La3TlC (space group Pm-3m) (r2SCAN structure) was studied in PBEsol + Boltzmann transport with a constant mean free path (remark: the same calculation in r2SCAN missed its lab check), where its ordinary R$_{H}$ at 295 K (low-field limit, negative if electron-like) equals 4.97 ×10⁻¹⁰ m³/C.
Within r2SCAN+rVV10 on r2SCAN geometries, interstitial Ru in amorphous Hf$_{2}$Si$_{2}$O$_{5}$N$_{2}$ (charge q = +1, average of all cells) (remark: not checked against measurements; a learned potential made the glass; an electronic state is unsure; a lower path may be missing) is found to have an overall barrier to travel 10 Å from the most stable position of 2.58 eV.
Within r2SCAN-D4//ωB97X-D3(BJ), the gas-phase dissociative ionization e⁻ + AlMe(SMe) → Al(SMe)⁺ + CH3 + 2 e⁻ (remark: not checked against measurements) is found to have a thermodynamic threshold (T = 0 K) of 9.86 eV.
Within r2SCAN+rVV10, fluorinated bixbyite In2O3(111), with 3.4 bridging F per nm², after replacing 1.7 O per nm² by 2 F each (1.78 nm² cell) is found to have a mean Bader charge before modification of surface In bonded to 1 F of the added atoms of 1.95 e, a Q$_{Bader}$ (mean, after modification) of surface In bonded to 1 added F of 1.98 e, a mean bond length before surface modification of the In–F and In–O backbonds that stay unbroken (surface In that binds 1 of the added F atoms) of 2.188 angstrom and an average length of intact back bonds to F and O after modification, for surface In bonded to 1 added F of 2.191 angstrom.
Within PBE0-D3(BJ), gaseous [Bi(OMe)3]2 is found to have a molecular dipole moment of 0.01 D, an energy of the highest occupied molecular orbital of -7.29 eV, a calculated HOMO-LUMO separation of 6.26 eV, a zero point energy of 655.3 kJ mol⁻¹, a molar entropy under standard conditions of pressure, 298 K of 697 J/(mol K) and a strongest infrared absorption peak, harmonic wavenumber of 447 cm^-1.
Within RPBE, Ir replacing Sc in L12 scandium trialuminide (remark: not checked against measurements) is found to have an Ω$_{rel}$ of -1.9 Å3, a lowest (most negative or least positive) strain derivative of the formation energy among defect orientations, (001) biaxial tension of -15 meV/%, a maximum dE_f/dε over defect orientations for biaxial tensile strain in the (001) plane of 76 meV/%, a rate of change of the formation energy with uniaxial-stress tensile strain along [100], lowest value over orientations of -44 meV/% and a maximum ∂E$_{form}$/∂ε over orientations, uniaxial tension along [100] with lateral relaxation of 31 meV/%.
Within LAK on r2SCAN geometries, an O atom (neighbours Ga at 1.91 Å (which has 4 O), In at 2.12 Å (5 O), In at 2.19 Å (5 O); H at 2.20 Å; 2.2 Å from the defect) at interstitial H (charge 0; as H on metal; nearest metals Zn at 1.7 Å, In at 2.2 Å, In at 2.8 Å, In at 3.0 Å and Ga at 3.2 Å) in a-In–Ga–Zn–O with cation ratio In:Ga:Zn = 10:1:1 (remark: a learned potential made the glass; the structure isn't a minimum in HSE06; this form is never the stable one in HSE06) is found to have a ¹⁷O isotropic hyperfine coupling constant of -59.0 MHz, a principal ¹⁷O HFCC (smallest in magnitude) of -33.0 MHz, an intermediate-magnitude ¹⁷O A-tensor principal component of -34.0 MHz and a largest-magnitude principal value of the ¹⁷O hyperfine tensor of -109 MHz.
Within PBEsol, B on Ga's site in zinc-blende GaAs (space group F-43m) (neutral) is found to have a separation between the boron atom and each of its 4 nearest arsenic atoms of 2.17 angstrom and a B–As stretching force constant for the 4 nearest As neighbors of 4.5 eV/Å².
A surface Cl atom (bonded to Al; level with the surface's top heavy atom; one of 7 alike) of chlorinated α-Al2O3(0001), with 5.1 terminal Cl and 5.1 bridging OH per nm² was studied in r2SCAN ΔSCF on r2SCAN+rVV10 geometries (remark: its lab check passed, but had no case like this), where its chlorine 2p3/2 ionisation energy referred to the vacuum level and calibrated against one measured line equals 205.65 eV.
Within a mean-field microkinetic model on optB88-vdW//rev-vdW-DF2 (worse than guessing on published processes), thermal ALD of ruthenium films on Ru(0001) from the diene complex Ru(dmbd)(CO)$_{3}$ with O$_{3}$ as the second reactant (doses: 10 Pa for 2 s then 100 Pa for 10 s, with 5 s purges, dmbd: 2,3-dimethylbutadiene) (remark: this model missed its lab check; the model has no sink for the precursor's carbon, so any that stays limits growth) is found to have a bottom of the ALD process temperature window, scan of 50–400 °C of 225 °C.
P21/c HfO$_{2}$ containing clusters of neighboring substitutional Ce atoms at an overall cation fraction of 12.5% (Hf$_{28}$Ce$_{4}$O$_{64}$ periodic cell, no epitaxial constraint, relaxed lattice) was studied in PBEsol (remark: not checked against measurements), where its energy difference from the polar Pca2_1 phase, E − E(Pca2_1) equals -31.4 meV per formula unit.
MoCl5 adsorbed on a full inhibitor layer of diethyl disulfide (bound by Et2S2 → 2 C2H5S*; 2.6 per nm²) on bare molybdenum(110) (surface cell area 1.54 nm², p = 10 Pa) was studied in transition-state theory on r2SCAN+rVV10 (remark: not checked against measurements; the adsorbed precursor is ionized, so this holds only at about one per cell; with estimated vibrations), where its log10 θ$_{eq}$ of the intact molecule at 400 °C, neglecting reactions equals 0.0.
CH$_{3}$C* + O* → CH$_{2}$C* + OH* on Ni(111) was studied in rev-vdW-DF2 (remark: not checked against measurements), where its surface reaction energy ΔE, each adsorbate in its own cell equals 0.46 eV.
the gas-phase reaction ScOBr⁻ → ScBr + O⁻ was studied in ωB97M-V//ωB97X-D3(BJ) (remark: not checked against measurements; unsure, as CCSD(T) disagrees; a ground state's spin is unsure), where its 0 K dissociation energy equals 6.86 eV.
Within RPBE on r2SCAN+rVV10 geometries, a shorted capacitor of polar (Pca21) Hf0.5Zr0.5O2 (001) on W(110) and under Mo(110) (8 cation planes thick, ordered alloy, bcc W and bcc Mo strained to fit the film, abrupt single-domain model, polarization counted from cubic fluorite, polarized toward the top interface) (remark: not checked against measurements) is found to have a normal component of the electric field within the film (negative if directed against the polarisation) of -0.6 MV/cm.
Within ωB97M-V/SMD//B3LYP-D4, the intermediate in the aqueous cleavage of the Si-C bond of Si(OH)3-CH2SiH3 (a cluster model of SiC or SiCO) by F⁻ with NH4⁺ (3 further explicit waters, etchant at 1 mol/L, its parts already together, associative path; at this point: adduct) is found to have a Si-C Wiberg bond order (bond to the leaving group) of 0.73, a q$_{IAO}$(central Si) of 1.80 e, an IAO charge on the leaving C of -1.11 e and a Si–F Wiberg index for the newly created bond of 0.39.
Within ωB97M-V/SMD//B3LYP-D4 with 12 explicit outer waters, the aqueous equilibrium [Ce(H2O)9]⁴⁺ + HPO4²⁻ ⇌ [Ce(H2PO4)(OH)(H2O)6]²⁺ + 2 H2O (ligand, in any protonation state: phosphate) (remark: this method missed its lab check; the method's mean absolute error on like measurements is 1.8 log units) is found to have a log K for binding at 25 °C of 9.1 and a standard Gibbs energy of reaction (Δ$_{r}$G°) at 25 °C of -52.0 kJ mol⁻¹.
Within HSE06-D3(BJ)//r2SCAN+rVV10, the reaction RuCpEt(CO)2 → Ru(C5H5)Et(CO)* + CO (RuCpEt(CO)2 = dicarbonyl(cyclopentadienyl)(ethyl)ruthenium) at a full inhibitor layer of (dimethylamino)trimethylsilane (bound by SiMe3(NMe2) + H* → SiC3H9* + C2H7N; 0.7 per nm²) on methylated amorphous SiO2 (a model of SiOCH), with 2.8 Si-CH3 and 1.4 OH per nm² (1.45 nm² cell) (remark: not checked against measurements; one patch of a glass that a learned potential made; the slab may have a lower form) is found to have a final-state energy with products adsorbed, relative to reactants at infinite separation of 1.36 eV.
thermal ALD of Al3Ti on Al-terminated Al3Ti(110) from Ti(CH3CH(CH3)O)4, then Al(N(CH3)2)3, then H2 (doses: 10 Pa for 2 s then 100 Pa for 10 s then 100 Pa for 10 s, with 5 s purges) was studied in a mean-field microkinetic model on r2SCAN+rVV10//rev-vdW-DF2 (worse than guessing on published processes) (remark: this model missed its lab check; the model has no sink for the precursor's carbon, so any that stays limits growth; saturation is unsure, as dense layers rebuild the surface; no growth of Al3Ti, with solid AlN favoured; that may be false, as this functional puts deposition too far uphill), where its net Al atom uptake per ALD cycle at 300 °C equals 0.00 atoms/nm² and its net Ti atom uptake per ALD cycle at 300 °C equals 0.00 atoms/nm².
Within PBE0-D3(BJ)//ωB97X-D3(BJ), the polar dissociation of an isolated HfF$_{2}$(NH$_{3}$) molecule to HfF(NH$_{3}$)⁺ and F⁻ by electron impact (remark: not checked against measurements; the spin-orbit correction may lower a closed shell slightly too much) is found to have a thermodynamic threshold (T = 0 K) of 9.22 eV.
pseudomorphic V on bare cubic TaN(100) was studied in rev-vdW-DF2 (remark: the same calculation in r2SCAN+rVV10 missed its lab check on wetting; the program warned about an electronic state; depends on the slab's thickness, as the crystal is unstable; a soft, vacancy-free slab, unlike the real crystal; the slab's layers can slide, which moves energies by 0.2 eV), where its E$_{b}$(1 ML) = (E$_{slab}$ + N E$_{atom}$ − E$_{ML}$/slab)/N equals 4.97 eV.
Within binary-encounter-Bethe (BEB) theory on Hartree-Fock orbitals with an ωB97M-V threshold, gaseous Te(NCO)2 (name: bis(isocyanato)tellurium) (remark: not checked against measurements) is found to have an electron-impact ionization rate constant (Maxwellian EEDF, T$_{e}$ = 2 eV) of 3.8e-16 m³/s, an electron-impact ionization rate constant (Maxwellian EEDF, T$_{e}$ = 3 eV) of 2.6e-15 m³/s, an electron-impact ionization rate constant (Maxwellian EEDF, T$_{e}$ = 5 eV) of 1.5e-14 m³/s and an electron-impact ionization rate constant (Maxwellian EEDF, T$_{e}$ = 10 eV) of 7.8e-14 m³/s.
Within rev-vdW-DF2, subsurface interstitial N in stepped Ir(211) (1.4 × 10¹⁴ N atoms/cm², most stable position down to a depth of 2.15 Å) is found to have a N height above the topmost atoms of the clean surface of -0.84 angstrom, a nearest N–Ir separation of 1.86 angstrom and an AIM atomic charge q_N of -0.75 e.
Within r2SCAN+rVV10, polar orthorhombic (Pca21) HfO2 with Si on 3.12% of the cation sites and Sn on 3.12% of the cation sites (stress-free, one quasi-random Hf30SiSnO64 cell) (remark: not checked against measurements) is found to have a bulk modulus (Voigt–Reuss–Hill average) of 191 GPa and an isotropic aggregate shear modulus, (G$_{V}$ + G$_{R}$)/2 of 104 GPa.